| Formula | Symmetry | Method | Elastic Debye temperature [K] |
|---|---|---|---|
| orthorhombic HfCaSr₅O₈ | Immm | r²SCAN | 444.0 |
| CsRbMgFeH6 | P3m1 | r²SCAN | 273.1 |